Q: What does HISS give for amorphous indium hafnium oxide (In:Hf = 5:1 in atomic ratio) with interstitial hydrogen (remark: a learned potential made the glass; the activation energy is too high, to judge by measurements on In-Ga-Zn oxides)?
A: The standard deviation among samples of the long-range migration barrier measured from the deepest site, charge +1 is 0.19 eV.